First-principles data

We ran transition-state theory on rev-vdW-DF2//r2SCAN+rVV10 on tetrakis(dimethylamido)hafnium adsorbed on a full inhibitor layer of HCOOH (bound by HCOOH + OH* → CHO2* + H2O; 4.1 per nm²), less one molecule per cell, on a-SiO₂ (4.1 OH/nm²) (supercell area 1.45 nm², p_gas = 10 Pa) (remark: not checked against measurements; one patch of a glass that a learned potential made; the slab has a lower form; with estimated vibrations) and found that its log10 of the equilibrium site occupancy (fraction of sites) by the intact molecule at 250 °C, neglecting reactions is -11.2. We ran RPBE + defect scattering theory on substitutional Cl (Cl_Hf) in the off-centre configuration in Hf₂Si [I4/mcm] (remark: not checked against measurements) and found that its isotropic average of the dilute-limit defect resistivity per at.% is 69.9 μΩ cm per at.%. We ran LAK + Boltzmann transport with a constant mean free path on ScPtIn [P6̄2m] (cell and coordinates from the r²SCAN meta-GGA) (remark: the same calculation in r2SCAN missed its lab check; so anisotropic that a polycrystal's value can lie far from the mean) and found that its Hall carrier concentration n_H at 295 K (from the magnitude of the mean R_H) is 1.47 ×10²² cm⁻³ and its 295 K Hall mobility per nm of MFP is 2.84 cm²/(V s). We ran RPBE + Boltzmann transport with electron-phonon scattering on gamma-MoC (remark: the same calculation in r2SCAN missed its lab check) and found that its a-axis phonon-limited resistivity at 295 K is 8.03 μΩ·cm, its phonon-limited electrical resistivity along c at 295 K is 9.97 μΩ·cm, its 295 K lattice-scattering resistivity ρ_ph (harmonic mean over the three principal axes) is 8.59 μΩ·cm and its phonon-limited electron mean free path at 295 K, calculated as ρλ divided by the phonon-limited resistivity is 19.5 nm. When a C atom (in C9H9O3Ru; bonded to 2 H and C, and to Ru of the surface) of the adsorbed product of the step Ru(dmbd)(CO)3 → C9H9O3Ru* + H* (Ru(dmbd)(CO)3 dissociates at a C-H bond of one of the diene's methyls; dmbd = 2,3-dimethylbutadiene) on Ru(0001), with a quarter layer of O in hcp hollows (2×2) (coverage 0.99 per nm²) is calculated with PBEsol ΔSCF on r2SCAN+rVV10 geometries (remark: its lab check passed, but had no case like this; the product may have lower forms), the E_B(C 1s) (E_F = 0, calibrated to one experimental line) is 283.27 eV. We ran DFT-PBEsol on polar orthorhombic (Pca21) HfO2 with Al on 6.25% of the cation sites and compensating vacancies on 1.56% of the O sites (clamped to the polar phase's (111) plane at 0% biaxial strain, in its own lowest orientation, one quasi-random Hf30Al2O63 cell) (remark: not checked against measurements) and found that its energy relative to the polar orthorhombic Pca2_1 film is 0.0 meV per formula unit. When adsorbed HfI₄ on a fluorinated α-Al₂O₃ (0001) surface carrying 15.3 bridging F atoms per nm² (non-dissociative adsorption, θ = 0.73 nm⁻²) is calculated with r2SCAN+rVV10, the q_ads (Bader, net) is 0.06 e and the adsorption-induced vacuum level shift is 0.07 eV. We ran r2SCAN+rVV10 on Zn/Si co-substituted wurtzite GaN with cation-site fractions of 16.7% Zn and 16.7% Si (stress-free, single Ga₃₂Zn₈Si₈N₄₈ special quasirandom structure, lowest-barrier path found without constraints for polarization reversal in 48 formula units) (remark: not checked against measurements) and found that its polarization reversal barrier is 114.1 meV per formula unit. When MoCl₅/Ge(100)-p(2×2), clean surface with buckled dimers (non-dissociative adsorption, θ = 0.78 nm⁻²) is calculated with RPBE-D3//r2SCAN+rVV10 (remark: the same calculation in r2SCAN+rVV10 missed its lab check), the energy of adsorption, negative when adsorption is favorable is -2.41 eV. We ran DFT-r2SCAN on interstitial N in bixbyite In2O3 [Ia-3] (charge +3) and found that its ⟨q_Bader⟩ over 2 O atoms at 1.3 Å from the defect centre is -0.73 e, its ⟨q_Bader⟩ over 2 O atoms at 2.5 Å from the defect centre is -1.24 e, its Q_In (Bader, single atom at r = 2.7 Å from the defect centre) is 1.90 e, its ⟨q_Bader⟩ over 3 In atoms at 2.8 Å from the defect centre is 1.93 e, its ⟨q_Bader⟩ over 2 O atoms at 2.8 Å from the defect centre is -1.26 e and its ⟨q_Bader⟩ over 2 In atoms at 2.9 Å from the defect centre is 1.90 e. When the gas-phase dissociation SnCl2(NEtMe)⁺ → SnCl2⁺ + NEtMe is calculated with ωB97M-V//ωB97X-D3(BJ) (remark: not checked against measurements; the ion is at best metastable), the ΔE_diss(0 K) is 3.07 eV. When a Ti atom (bonded to 2 O at 2.11 to 2.48 Å and 3 Al at 2.75 to 3.00 Å; bonded to the added O; in the electrode's outer plane) at O on C's site (2.1 Å into the electrode from the electrode's outer plane) in a stack of monoclinic HfO2(001) between Ti3AlC(001) electrodes is calculated with DFT-r2SCAN (remark: one small model of the interface; the stack's own moments are left out), the Bader atomic charge Q_B(Ti) in the electronic ground state is 0.92 e. When the reaction P=O + H2O → P(OH)-OH of one molecule with one P=O bond in P-doped amorphous SiO2 (PSG) with eight Si atoms for every P atom (simulation cell Si₃₂P₄O₇₄) (at one typical double bond, 1.45 Å long, between O bonded to 1 P in all and the attacked P, whose O ligands lie at 1.45, 1.57, 1.57 and 1.58 Å) is calculated with PBE0-D3(BJ) on r2SCAN+rVV10 geometries (remark: not checked against measurements; the glass is a bond-switching model), the reactant complex energy with respect to the isolated molecule and the empty glass is -0.41 eV. When gaseous Bi(vinyl) (name: vinylbismuth) is calculated with ωB97X-D3(BJ), the bismuth–carbon distance (centre to ligand) is 2.201 angstrom. When the reaction H* + H* → H2(g) (recombinative desorption) at the two atoms of one dimer (Si-H and C-H) on otherwise clean Si(001)-2×1 (2.36 nm² cell) is calculated with r2SCAN+rVV10, the TS distance between the two H atoms that become bonded is 0.91 angstrom, the TS bond length of the Si–H bond that is cleaved is 1.74 angstrom, the TS bond length of the C–H bond that is cleaved is 1.79 angstrom and the lower bound on the imaginary mode frequency at the first-order saddle point is 987 1/cm. We ran harmonic transition-state theory on rev-vdW-DF2 on the reaction Al(CH3CH(CH2)CH3)(iPr-amd)* → Al(iPr-amd)* + CH3CH(CH2)CH3* on Al-terminated θ-CuAl2(001) (iPr-amd: N,N'-diisopropylacetamidinate) (remark: this method missed its lab check on barriers; the saddle has no imaginary mode on a rigid slab) and found that its log10 of the forward rate constant in s⁻¹ at 200 °C is 4.8, its log10 of the forward rate constant in s⁻¹ at 300 °C is 6.2, its log10 of the forward rate constant in s⁻¹ at 400 °C is 7.2 and its log10 of the site-normalized backward rate constant in s⁻¹ at unit coverages, 300 °C is 8.1.